Simulation summary

tetragonal Pb2ZrHfBa4O12 (space group I4/mmm)
functional: r²SCAN
remark: doubtful: the cell and its end members may not have kept one structure
energy relative to the composition-weighted average of Ba2ZrPbO6 and Ba2HfPbO6 in their P4/mmm forms: -0.169 meV/atom